Formula, Symmetry, Method, Remark, Mixing energy relative to Zr3Cu4Pb2 and Zr3Au4Pb2 in the P-62m structure [meV atom⁻¹]
Zr3CuAu3Pb2, #189, optB88-vdW, doubtful: the cell and its end members may not have kept one structure, 23.05